Simulation summary

Within DFT-HSE06, SrPdFeGe2 (F222) (remark: doubtful: the cell isn't fully relaxed) is found to have a volume of 20 Å³ per atom.
Within rSCAN, Al₅AsInSb₅ (P3m1) (remark: doubtful: it includes the strain energy of another functional's geometry) is found to have a formation energy of -0.3 eV per atom.